With HSE03, we obtain for CsLiCoF4 (space group P4/mmm) (at 3 GPa) a magnetization M of 0.00 μB per atom.
With DFT (LDA), we obtain for simple cubic arsenic (remark: doubtful) a DOS near E_F (about ±0.2 eV) of 0.405 states/eV per atom.
Calculations on ordered ZnTe0.75S0.25 (space group Cc) (P1 atomic arrangement with 42% mixed pairs) with PW91 yield a v_L (polycrystal) of 3.872 km/s, a polycrystalline transverse sound velocity of 2.044 km/s and a Debye characteristic temperature from elastic data of 225.1 K.
With DFT-PBE, we obtain for NiW (space group P4/mmm) (-1.2% (001) biaxial strain) an atomic volume of 13.3 Å3/atom.